Computed values

According to rev-vdW-DF2, an ordered monolayer of the carboxylic acid C5H10O2 (R-COOH → RCOO* + ½ H2, R = butyl) on bare RuAl(110) surface (2-molecule cell, 3.19 molecules/nm²) (remark: r2SCAN+rVV10's magnetism here may be an artefact) has a N_gauche in the tails of 0 per cell, an average number of bonds formed with the substrate of 2 per molecule, a mean O_ads–Al_surf bond length of 1.90 Å and a mean O_ads–Ru_surf bond length of 2.13 Å. At the DFT-r2SCAN level, a Zn atom (bonded to 4 O; 2.80 Å from the defect) at an O vacancy holding two H (charge 0; as two H on metals; the missing O was bonded to 2 In and 2 Zn; nearest metals Zn at 2.1 Å, Zn at 2.1 Å, In at 2.2 Å, In at 2.8 Å and Zn at 3.2 Å) in indium zinc oxide (amorphous, 1 In per 5 Zn) (remark: such values missed their lab check; a learned potential made the glass) shows a QCC C_Q for Zn-67 of 22.2 MHz and an asymmetry parameter of the nuclear quadrupole interaction of 0.28. According to DD-RSH-CAM, W_Mg in MgZnO₂ in Pmc2₁ (ordered alloy) has a nearest-neighbor W-O distance (charge state +1) of 1.92 Å, a displacement of W from the lattice site in charge state +1 of 0.34 Å, a nearest-neighbor W-O distance (charge state 0) of 1.79 Å and a displacement of W from the lattice site in charge state 0 of 0.39 Å. At the ωB97M-V/SMD//B3LYP-D4 level, the cleavage of the Si–H bond in the Si(SiH₃)₃–H cluster model of silicon by F⁻ in aqueous solution (with 6 extra explicit water molecules and 1 M etchant, via an associative route) (remark: this method missed its lab check) shows a Gibbs free energy barrier at 25 °C (largest rise from the reactants or any preceding minimum) of 117.4 kJ mol⁻¹, a log10 of the pseudo-first-order Eyring rate constant per bond in s⁻¹ at 25 °C and 1 mol/L etchant of -7.8 and a base-10 logarithm of the second-order rate constant per bond in L/(mol·s) from the Eyring equation at 25 °C and infinite dilution of -7.8. According to DFT-HSE06, Ge,Ti-codoped polar orthorhombic ZrO₂ (Pca2₁) with 6.25% Ge and 6.25% Ti on the cation sites (no applied stress, one SQS realization with cell contents Zr₂₈Ge₂Ti₂O₆₄) (remark: not checked against measurements; the polar phase is strongly distorted) has a ⟨ε_∞⟩ of 4.65. According to r2SCAN on HSE06 geometries, the F_O–Hf_Al center in α-aluminum oxide in R3̄c (charge +1, spin 1/2, about C1 symmetry, nucleus: O with 4 Al at 1.83 to 2.01 Å, 3.48 Å from the atom with the most spin) (remark: in a test radical the isotropic part was over 25% off the all-electron value) has an isotropic ¹⁷O HFCC of -19.9 MHz and an A_dip(¹⁷O) (A∥ = A_iso + 2A_dip) of -1.97 MHz. At the LAK on r2SCAN geometries level, an O atom (neighbours Ga at 1.85 Å (which has 4 O), Ga at 1.94 Å (4 O), Ga at 2.05 Å (5 O); H at 2.25 Å; 2.25 Å from the defect) at interstitial H (charge -1; as H on metal; nearest metals Zn at 1.6 Å, Ga at 1.8 Å, Ga at 2.7 Å, Ga at 2.8 Å and Ga at 2.8 Å) in amorphous Ga-Zn oxide (Ga:Zn = 5:1) (remark: such values missed their lab check; a learned potential made the glass; usually not the lowest form at this charge) shows an electric quadrupole coupling constant C_Q of the O-17 nucleus of 5.86 MHz and an asymmetry parameter of the nuclear quadrupole interaction of 0.21. According to DFT-r2SCAN, Ag migration by the vacancy mechanism in V2N in P-31m (on V's site, paired with a vacancy of V) (remark: this method missed its lab check) has an activation energy for diffusion with a frozen-in vacancy concentration of 2.30 eV. According to r2SCAN+rVV10, the reaction Sn-O + CH3OH → Sn-OCH3 + H-O of one molecule with one Sn-O bond in SnO₂ with an amorphous structure (state: pre-reaction complex, site: one bond selected for low TS energy, length: 1.92 Å, attacked Sn neighbours: 6 O, leaving O neighbours: 2 Sn, bond angle at leaving O: 140°) (remark: a learned potential made the glass; other bonds change too) has a net Bader charge of the tin atom under attack of 2.54 e, a QTAIM charge of the leaving O atom of -1.26 e, a Bader effective charge of the O atom originating from the molecule of -1.20 e and a Bader charge on the transferred H atom of 0.66 e. According to DFT-r2SCAN, one H atom captured by the Nb monovacancy in niobium diboride in P6/mmm (H neighboring 1 B, incl. Nb vacancy formation, μ_H from H₂(g), μ_Nb from pure Nb) (remark: not checked against measurements; the real crystal is probably full of vacancies, unlike this ideal one) has an E_sol (no ZPE) of 2.62 eV and a ZPE-corrected solution energy of 2.69 eV. At the r2SCAN+rVV10 on rev-vdW-DF2 geometries level, an ordered monolayer of the thiol C4H10S (R-SH → RS* + H*, R = butyl, H* on a surface anion) on bare MgO(100) surface (2-molecule cell, 3.25 molecules/nm²) (remark: this kind of calculation missed its lab check; such changes were mostly too negative; protons moved, so the layer isn't quite the equation's product) shows a ΔΦ (vacuum level shift, no band bending) of 0.59 eV. At the RPBE//rev-vdW-DF2 level, SiHCl₂ adsorbed on a PtSi(011) slab (axes b < a < c), Si-terminated and precovered with 6.3 Cl per nm² (A = 1.58 nm²) (remark: the same calculation in rev-vdW-DF2 missed its lab check on clean surfaces) shows a formation energy w.r.t. HCl(g) + SiH₄(g) + H₂(g) of -0.16 eV and a change in adsorbate binding energy from the clean surface (positive = weakened, negative = strengthened) of 1.76 eV.